| formula | system | theory | remark | result |
|---|---|---|---|---|
| reaction MoH2Cp2* + H* → MoHCp2* + H2* on Mo(321) | - | RPBE//rev-vdW-DF2 | this method puts whole depositions too far uphill | reaction energy (each species adsorbed separately) 0.27 eV |
| wurtzite GaN | oxygen hopping between interstitial positions, path: the lowest for long-range travel within one plane, charge 0 | DFT-r2SCAN | not checked against measurements | migration barrier 1.78 eV |
| amorphous Al2O3 on amorphous InGaZn4O7 | O atom (bonded to 1 Ga at 1.88 Å, 2 Zn at 1.99 to 2.13 Å and 1 Al at 2.04 Å; 2.9 Å from the defect's centre; 2.1 Å into the amorphous InGaZn4O7 from the interface) at N on O's site with added H (charge 0; 1.7 Å into the amorphous InGaZn4O7 from the interface) in a stack | DFT-HSE06 | one small model of the interface; a lower structure may be missing | intrinsic-atomic-orbital (IAO) charge of O (ground state) -1.03 e |
| amorphous oxide of In and Ga in the atomic ratio 1:1 | O atom (bonded to 3 In and 1 Ga; 2.59 Å from the defect) at interstitial H (charge -1; as a hydroxyl; nearest metals Ga at 2.3 Å, In at 2.5 Å, In at 2.7 Å, In at 2.7 Å and In at 2.9 Å) | HSE06 on r²SCAN geometries | such values missed their lab check; a learned potential made the glass; metals trap two of the electrons, and in HSE06 such forms are almost never as stable as charge +1 | quadrupole coupling C_Q of ¹⁷O 4.81 MHz |
| wurtzite-type AlN with yttrium substituted on 25% of the cation sites | stress-free, one quasi-random Al36Y12N48 cell | DFT-HSE06 | not checked against measurements | lattice constant a 3.285 Å; lattice constant c 5.112 Å |
| amorphous InGaZnO4 of low density (5.53 g/cm³) | O atom (bonded to 2 In, 1 Ga and 1 Zn; 3.30 Å from the defect) at an O vacancy (charge +2; the missing O was bonded to 2 In and 1 Ga; nearest metals In at 2.2 Å, Ga at 2.3 Å, In at 2.4 Å, In at 3.3 Å and Ga at 3.6 Å) | DFT-r2SCAN | such values missed their lab check; a learned potential made the glass; the sign means little, as η is near 1 | quadrupole coupling C_Q of ¹⁷O -2.92 MHz; field-gradient asymmetry η 0.90 |
| gas-phase electron-impact dissociative ionization e + SbH$_2$I → SbHI⁺ + H + 2e | - | PBE0-D3(BJ)//ωB97X-D3(BJ) | not checked against measurements | thermochemical threshold energy at 0 K 10.70 eV |
| C on S's site in free-standing monolayer 1T-PtS2 | - | DFT-HSE06 | a hybrid suits the metal reservoir poorly; not checked against measurements | formation energy when neutral (from graphite and α-S) 3.95 eV |
| PSG with a cation fraction P/(P + Si) of 1/9 (model Si$_{32}$P$_4$O$_{74}$) | one Ar atom | r²SCAN on r²SCAN+rVV10 geometries | not checked against measurements; the glass is a bond-switching model | barrier to permeation (highest point of the easiest path through the glass, relative to the free gas, median over 5 cells) 1.27 eV; barrier to diffusion (highest point of the easiest path through the glass, relative to the lowest site, median over 5 cells) 1.32 eV |
| Y-doped rutile TiO$_2$ with 2 Y replacing Ti and 1 O vacancy per 8 formula units | lowest arrangement found, (001) film at 0% biaxial strain, space group Imm2, the ideal rutile cell's axes a ≤ b | DFT-PBEsol | the same calculation in PBEsol on the r2SCAN+rVV10 structure missed its lab check | optical permittivity along a 5.32; optical permittivity along b 5.32; optical permittivity along c 5.90 |
| reaction [RuF5]2(g) + 14 SiH2Cl2(g) → Ru2Si3(s) + 5 SiCl2F2(g) + 6 SiHCl3(g) + 11 H2(g) | - | ωB97M-V with measured sublimation enthalpies and rev-vdW-DF2's formation energy of the solid | this method missed its lab check | reaction enthalpy at 298 K -26.77 eV |
| H$_2$O$_2$ + Te(GeH$_3$)(GeH$_2$OH) → H$_2$O + Te(GeH$_3$)(OGeH$_2$OH) (in water) | undissociated molecules at 1 mol/L in pure water, no explicit solvent | DLPNO-CCSD(T)/CBS//B3LYP-D4 plus ωB97M-V/SMD solvation | checked against only a few measurements | Gibbs energy of reaction at 25 °C -244.1 kJ/mol |
| amorphous Cu$_{50}$Zr$_{50}$ with one added Rh atom | relaxed from the largest voids, mean over sites | PBEsol on r²SCAN geometries | the same calculation in r2SCAN missed its lab check; a learned potential made the glass; other atoms move most in some hops; single hops understate the barrier to diffusion | barrier of the easiest single hop 0.80 eV |
| Cu$_2$O(100) model of the Cu native oxide, with 5.6 bridging OH sites per nm² | reaction Mo(CO)6 → Mo(CO)5* + CO, 1.43 nm² cell, gas at 10 Pa | transition-state theory on HSE06-D3(BJ)//r²SCAN+rVV10 | r2SCAN+rVV10 missed its lab check on sticking probabilities | log10 of the net rate per site in s⁻¹, ignoring competing reactions (150 °C) -8.1; log10 of the net rate per site in s⁻¹, ignoring competing reactions (250 °C) -6.8; log10 of the net rate per site in s⁻¹, ignoring competing reactions (350 °C) -5.8; log10 of the net rate per site in s⁻¹, ignoring competing reactions (450 °C) -5.1 |
| pre-reactive complex in the gas-phase reaction of MoOCl$_4$ with Si(NH$_2$)(OSiH$_3$)$_3$ to give MoO(NH$_2$)Cl$_3$ and SiCl(OSiH$_3$)$_3$ | singlet; second reactant: a molecular model of an amino group on oxide; surface modeled: silicon oxynitride | ωB97X-D3(BJ) | - | Mo-Cl distance (bond that the reaction breaks) 2.31 Å; Mo-Cl Mayer bond order (bond that the reaction breaks) 0.99; Si-N distance (bond that the reaction breaks) 1.76 Å; Si-N Mayer bond order (bond that the reaction breaks) 1.03; Mo-N distance (bond that the reaction forms) 2.44 Å; Mo-N Mayer bond order (bond that the reaction forms) 0.36 |
| amorphous In-Ga-Zn oxide (In:Ga:Zn = 3:1:2) | O atom (bonded to 3 In and 1 Zn; 2.86 Å from the defect) at an O vacancy holding one H (charge +1; as H on metal; the missing O was bonded to 3 In and 1 Zn; nearest metals Zn at 1.8 Å, In at 2.1 Å, In at 2.5 Å, In at 2.6 Å and Zn at 3.6 Å) | HSE06 on r²SCAN geometries | such values missed their lab check; a learned potential made the glass | quadrupole coupling C_Q of ¹⁷O 4.54 MHz |
| the gas-phase dissociation As(OMe)3⁻ → As(OMe)2⁻ + OCH3 | - | ωB97M-V//ωB97X-D3(BJ) | not checked against measurements; the ion is at best metastable | dissociation energy at 0 K 2.02 eV |
| Si0.5Ge0.5(100), with OH on each dimer's Si and H on its Ge, on alternate sides of the row | recoil ejection of H from the surface, kick along the outward normal to the H atom, which has 1 H-O bond to the surface and is outermost, 1.22 nm² cell at 0 K, one trajectory after a recoil of 5.239 eV | r²SCAN molecular dynamics | - | greatest force pulling the H back 5.39 eV/Å; rise of the H at the greatest force 0.62 Å; angle of its flight from the normal (as the H comes clear) 59 degrees; kinetic energy of its lateral motion (as the H comes clear) 0.48 eV; kinetic energy of the slab (as the H comes clear) 0.22 eV; largest displacement in the slab (as the H comes clear) 0.20 Å |
| H_i defect in amorphous In-Zn oxide, cation ratio In:Zn = 1:5 | 150-atom sample no. 5 | HISS | a learned potential made the glass; not checked against measurements | transition level below conduction band (+1/-1, between each charge's most stable site, counting only the hydride at -1) -0.50 eV; transition level below conduction band (+1/-1, between each charge's most stable site) -0.50 eV |
| the gas-phase ion-pair formation e⁻ + ZnH(SiH3) → Zn(SiH3)⁺ + H⁻ + e⁻ | - | PBE0-D3(BJ)//ωB97X-D3(BJ) | not checked against measurements | thermochemical threshold energy at 0 K 9.39 eV |
| bare anatase TiO2(101) | ordered monolayer of the carboxylic acid C11H5F17O2 (R-COOH → RCOO* + H*, R = 1H,1H,2H,2H-perfluorodecyl, H* on a surface anion), 2.58 molecules per nm², 1 per cell | rev-vdW-DF2 | this kind of calculation missed its lab check; such tilts were far too large | tilt of the tails from the surface normal 50 degrees |
| F on N's site in a stack of orthorhombic Hf0.5Zr0.5O2 between TiN(111) electrodes with 5.6 more O per nm² | 1.0 Å inside the electrode from interface 1, at a site bonded to 6 Ti, 6.3×10¹³ per cm² | DFT-r2SCAN | one site in one model | length of the F atom's shortest bond, to Ti 2.19 Å; Bader charge of the F atom -0.90 e |
| F + F system (two neutral atoms in free space) | lowest electronic state found, classical scattering by the repulsive part of the potential, by centre-of-mass energy | scalar-relativistic CCSD(T) | not checked against measurements; less sure, as one determinant describes the pair poorly | momentum-transfer cross section (at 300 eV) 0.805 Å²; momentum-transfer cross section (at 1000 eV) 0.354 Å²; momentum-transfer cross section (at 3000 eV) 0.128 Å² |
| N$_2$H$_4$(ads) on Cu(111) | - | detailed balance with unit sticking on r²SCAN+rVV10//rev-vdW-DF2 | the same calculation in rev-vdW-DF2 missed its lab check on binding energies | log10 of the desorption rate constant in s⁻¹ (200 °C) 6.0; log10 of the desorption rate constant in s⁻¹ (300 °C) 7.6; log10 of the desorption rate constant in s⁻¹ (400 °C) 8.7 |
| the asymmetric 68° grain boundary (-2 1 1 3)/(-2 1 1 -8) in hcp Ru | - | r²SCAN + Landauer transport | this method missed its lab check | specific resistance 0.680 fΩ m²; mean electron reflection probability (incident from the (-2 1 1 3) grain) 54.5 %; mean electron reflection probability (incident from the (-2 1 1 -8) grain) 54.0 %; Landauer conductance per area 0.7971 ×10¹⁵ S/m² |
| single gas-phase pair of neutral O and Lu atoms | lowest electronic state found, relative to the separate atoms | scalar-relativistic Hartree-Fock | not checked against measurements | interaction energy (0.5 Å apart) 832.7 eV; interaction energy (0.6 Å apart) 456.1 eV; interaction energy (0.7 Å apart) 253.5 eV; interaction energy (0.8 Å apart) 142.5 eV; interaction energy (0.9 Å apart) 80.68 eV; interaction energy (1 Å apart) 46.22 eV |
| 12-formula-unit anatase TiO$_2$ cell containing 1 Pb_Ti and 1 oxygen vacancy (V_O) | lowest arrangement found, stress-free, space group P1 | r²SCAN+rVV10 | not checked against measurements; the anatase cell is partly reconstructed | shortest lattice constant 3.486 Å; middle lattice constant 3.724 Å; longest lattice constant 10.826 Å; volume per formula unit 35.11 Å³; largest displacement from an ideal site 1.05 Å |
| monoclinic HfO$_2$ | Be$_\text{Hf}$ center, charge -2, C1 symmetry, local vibrational mode: the highest of 2 | DFT-r2SCAN | - | share of the mode's kinetic energy (on the defect's Be) 0.69; share of the mode's kinetic energy (on an O 1.53 Å from the defect's Be) 0.18; share of the mode's kinetic energy (on an O 1.55 Å from the defect's Be) 0.08 |
| fluorinated (010)-oriented beta-phase Ga$_2$O$_3$, fluorine areal density 11.6×10¹⁴ cm⁻² | reaction Ga(acac)* + F* + Hacac(g) → Ga(acac)2* + HF(g) at a top Ga atom (originally bonded to 3 F and 2 O), 1.37 nm² cell | r²SCAN+rVV10 | not checked against measurements; a state may be metastable; the surface is metastable, as it has a lower form | reaction energy of the ligand's uptake -0.25 eV |
| oxygen interstitial defect in amorphous In-Ga-Zn oxide of metal composition In:Ga:Zn = 1:3:2 | Fermi level at the conduction band minimum, against ½O2 | HSE06 (relaxed in HSE06) | a learned potential made the glass; not checked against measurements, and a related check on crystals missed | standard deviation over sites of the formation energy (charge 0) 0.20 eV; standard deviation over sites of the formation energy (charge -1) 0.23 eV; standard deviation over sites of the formation energy (charge -2) 0.34 eV |
| amorphous In-Ga-Zn oxide (In:Ga:Zn = 1:3:6) | Zn atom (bonded to 4 O; 3.62 Å from the defect) at interstitial H (charge +1; as a hydroxyl; nearest metals Ga at 2.4 Å, Zn at 2.4 Å, Ga at 2.6 Å, In at 2.9 Å and Ga at 3.1 Å) | LAK on r²SCAN geometries | such values missed their lab check; a learned potential made the glass | quadrupole coupling C_Q of ⁶⁷Zn 29.7 MHz |
| Si-I | Pt$_\text{Si}$ center, charge +1, spin 1/2, about C3v symmetry, nucleus: Si with 4 Si at 2.35 to 2.37 Å, 6.04 Å from the atom with the most spin, mean of 3 alike | DD-PBE0 on HSE06 geometries | the isotropic part lacks core polarization | isotropic ²⁹Si hyperfine coupling a -21.6 MHz; axial ²⁹Si hyperfine coupling b (A∥ = a + 2b) -5.03 MHz |